Calculated properties

amorphous-phase InGaZnO4, H atom (neighbours Zn at 1.65 Å (which has 3 O), Zn at 1.71 Å (3 O); nearest O at 2.92 and 3.00 Å) at an O vacancy holding one H (charge +1; as H on metal; the missing O was bonded to 1 Ga and 3 Zn; nearest metals Zn at 1.8 Å, Zn at 1.9 Å, Zn at 2.6 Å, Ga at 3.0 Å and In at 3.4 Å)
functional: HSE06 on r2SCAN geometries
remark: such values missed their lab check, which had only other elements; a learned potential made the glass; the sign means little, as η is near 1
electric quadrupole coupling constant C_Q of the ²H nucleus: 0.044 MHz
asymmetry parameter of the nuclear quadrupole interaction: 0.90

amorphous In-Ga-Zn oxide (In:Ga:Zn = 2:1:1), H atom (neighbours Zn at 1.70 Å (which has 3 O), In at 2.08 Å (5 O), In at 2.17 Å (4 O); nearest O at 2.59 and 2.66 Å) at an O vacancy holding one H (charge +1; as H on metal; the missing O was bonded to 3 In and 1 Zn; nearest metals Zn at 1.9 Å, In at 2.2 Å, In at 2.4 Å, In at 2.6 Å and In at 3.5 Å)
functional: LAK on r2SCAN geometries
remark: such values missed their lab check, which had only other elements; a learned potential made the glass
electric quadrupole coupling constant C_Q of the ²H nucleus: 0.045 MHz
asymmetry parameter of the nuclear quadrupole interaction: 0.57

amorphous 5:1:6 indium-gallium-zinc oxide, H atom (neighbours In at 2.13 Å (which has 5 O), In at 2.17 Å (4 O), In at 2.17 Å (5 O); nearest O at 2.55 and 2.56 Å) at interstitial H (charge -1; as H on metal; nearest metals In at 2.1 Å, In at 2.2 Å, In at 2.2 Å, In at 2.9 Å and Zn at 2.9 Å)
functional: HSE06 on r2SCAN geometries
remark: such values missed their lab check, which had only other elements; a learned potential made the glass; usually not the lowest form at this charge
electric quadrupole coupling constant C_Q of the ²H nucleus: -0.014 MHz
asymmetry parameter of the nuclear quadrupole interaction: 0.25